Calculated properties

- Ni6Cu2SnPb11 in No. 6: DFT-PBEsol ΔH_f 0.1 eV/atom
- CrMo3C2N2 in No. 187: DFT-PBEsol ΔH_f -0.4 eV/atom
- PtNb2S6 in No. 12: rev-vdW-DF2 ΔH_f -1.0 eV/atom
- Nb2VSe4Te2 in P3m1: r²SCAN+D3(BJ) (remark: doubtful: it includes the strain energy of another functional's geometry) ΔH_f -0.8 eV/atom